Computed values

When a pair made of a scandium dopant on a silicon site and a chlorine dopant on a carbon site in 4H-CSi (4H polytype, charge -1, spin 1/2, on the hexagonal site of C and the quasi-cubic site of Si, about C1 symmetry, nucleus: Si with 4 C at 1.88 to 1.89 Å and 1 Si at 2.63 Å, 2.63 Å from the atom with the most spin) is calculated with HSE (remark: rough, as it's sensitive to the k-mesh; the isotropic part lacks core polarization), the weakest principal silicon-29 hyperfine coupling is -40.5 MHz, the intermediate-magnitude principal value of the ²⁹Si hyperfine tensor is -40.7 MHz and the silicon-29 hyperfine interaction along the principal axis of strongest coupling is -45.1 MHz.

When a pair made of potassium at an interstitial site and a magnesium dopant on a silicon site in alpha-quartz O$_{2}$Si (charge 0, spin 1/2, about C1 symmetry, nucleus: Si with 4 O at 1.59 to 1.66 Å, 3.65 Å from the atom with the most spin) is calculated with HSE (remark: HSE06, which gave the structure, may spread the hole too far; the isotropic part lacks core polarization), the weakest principal silicon-29 hyperfine coupling is 1.32 MHz, the intermediate-magnitude principal value of the ²⁹Si hyperfine tensor is 7.10 MHz and the silicon-29 hyperfine interaction along the principal axis of strongest coupling is 7.58 MHz.

When a pair made of a substitutional antimony impurity and a substitutional sulfur impurity in Si (charge 0, spin 1/2, about C3v symmetry, nucleus: Si with 1 S at 2.31 Å and 3 Si at 2.33 to 2.35 Å, with the most spin, mean of 3 alike) is calculated with HSE (remark: the cell is far too small for this state; the isotropic part lacks core polarization), the weakest principal silicon-29 hyperfine coupling is -18.0 MHz, the intermediate-magnitude principal value of the ²⁹Si hyperfine tensor is -18.4 MHz and the silicon-29 hyperfine interaction along the principal axis of strongest coupling is -45.4 MHz.